Computed values

With r2SCAN+rVV10, we obtain for pinacolborane adsorbed on bare TiN(100) (1.16 nm² cell) a nearest-neighbor distance from the molecule's B to surface N of 1.54 Å, a nearest-neighbor distance from the molecule's O to surface Ti of 2.16 Å, a largest relative B–O bond length change (elongation) in the adsorbed molecule of 10 % and a net charge of the adsorbed molecule by Bader charge analysis of -0.05 e.